Calculated properties

- InGaO3 (0001) (P6_3/mmc)/La4Ti3O12 (0001) (R-3): r2SCAN+rVV10 with HSE06 band edges barrier height for holes going from InGaO3 to La4Ti3O12 -3.27 eV, barrier height for electrons going from La4Ti3O12 to InGaO3 -4.46 eV
- molybdenum disilicide (001) (I4/mmm) on NdCd (110) (Pm-3m): r2SCAN+rVV10 W_sep 2.94 J/m^2, shortest interatomic distance across the interface 2.73 angstrom, contact potential Vc 1.10 eV
- Fddd Sc2Se3(001) on Pnma YF3(010): r2SCAN+rVV10 W_sep 0.61 J/m^2, shortest interatomic distance across the interface 2.03 angstrom, interfacial dipole shift 0.70 eV
- hafnium disulfide (0001) (P-3m1) contacted by platinum manganese (110) (P4/mmm): r2SCAN+rVV10 with HSE06 band edges (remark: this method failed a lab check: a barrier's change between two metals on one substrate) Ec − EF at the interface 0.23 eV, EF − Ev at the interface 1.61 eV
- gallium arsenide/InxAl1−xAs (x = 0.125) heterojunction on GaAs(001): HSE06 + SOC barrier height for electrons going from GaAs to In0.125Al0.875As 0.135 eV, barrier height for holes going from GaAs to In0.125Al0.875As 0.429 eV, computed bandgap of GaAs 1.304 eV, computed bandgap of In0.125Al0.875As 1.869 eV
- CoSi2(001)//Si0.5Ge0.5(001) interface, Sn on Ge/Si site, 0.81×10¹⁴ cm⁻²: DFT-r2SCAN (remark: the contact is strongly strained; an idealized interface; this method failed its lab check) dopant energy at the interface relative to that in bulk Si0.5Ge0.5 -0.03 eV, dopant energy at the interface relative to that in bulk CoSi2 -0.94 eV
- LaAlxIn1−xO3 (x = 0.75)/SrHfxTi1−xO3 (x = 0.25) heterojunction on LaAl0.75In0.25O3(001): a dielectric-dependent hybrid + SOC barrier height for holes going from LaAl0.75In0.25O3 to SrHf0.25Ti0.75O3 0.011 eV, computed bandgap of LaAl0.75In0.25O3 6.290 eV, computed bandgap of SrHf0.25Ti0.75O3 3.825 eV
- AlGaAs2 (100) (P-4m2) [zincblende (110)] on AlInP2 (100) (P-4m2) [zincblende (110)]: r2SCAN+rVV10 W_sep 2.13 J/m^2, shortest interatomic distance across the interface 2.36 angstrom, potential step due to the interface dipole -0.10 eV
- germanium (110) covered by Sc5Sn3: DFT-r2SCAN interface energy E_int -0.83 J/m^2
- β-Ga2O3 (001) covered by PdGa5: r2SCAN with HSE06 band edges (remark: this method failed its lab check) Ec − EF at the interface 0.94 eV, EF − Ev at the interface 3.25 eV
- calcium iodide (0001) (P-3m1) contacted by Ta2GaC (0001) (P6_3/mmc): r2SCAN+rVV10 with HSE06 band edges (remark: this method failed a lab check: a barrier's change between two metals on one substrate) Ec − EF at the interface 1.25 eV, EF − Ev at the interface 3.03 eV
- platinum (001) bonded to wolframite-type magnesium tungstate (010): r2SCAN+rVV10 with HSE06 band edges Ec − EF at the interface 1.61 eV